Computed values

Hg4 S1 Se2 Te1 (#25) by DFT (PBEsol) → volume per atom 29.4 Å^3/atom